DFT results

The reaction O-H* + MoO2Br2 → O-MoOBr2(OH)* on TiN(111) covered by a complete O layer continuing the N sublattice, with H on one third of the O atoms (supercell area 0.93 nm², p_gas = 10 Pa) was studied in transition-state theory on r²SCAN+rVV10 (remark: this method missed its lab check on sticking probabilities), where its base-10 logarithm of the reverse rate coefficient in s⁻¹ at 250 °C equals 11.4.
Within transition-state theory on rev-vdW-DF2//r²SCAN+rVV10, the reaction C4H9S* → C4H9* + S* at a full inhibitor layer of butanethiol (bound by BuSH → C4H9S* + ½ H2; 5.7 per nm²) on clean Ru(0001) surface (simulation cell cross-section 1.57 nm²) (remark: r2SCAN+rVV10 missed its lab check on layers' densities and losses; the products may lie far above their lowest places) is found to have a base-10 logarithm of the reverse rate coefficient in s⁻¹ at 250 °C of 9.3.